Computed values

Calculations on Ru(η5-C5H5)2 on clean IrO<sub>2</sub> (110) (associative (non-dissociative) adsorption at 0.83 nm⁻²) with r2SCAN+rVV10 (remark: partly dissociated, with a bond stretched by over 18%; distant slab atoms move, so it may depend on the cell's size; the thin slab distorts) yield a shortest bond from adsorbate Ru to surface Ir of 2.43 Å, a shortest bond from adsorbate Ru to surface O of 1.99 Å, a shortest bond from adsorbate C to surface Ir of 2.12 Å, a shortest bond from adsorbate C to surface O of 1.45 Å, a largest change in Ru-C bond length on adsorption of 1.662 Å and a largest change in C-C bond length on adsorption of 0.131 Å.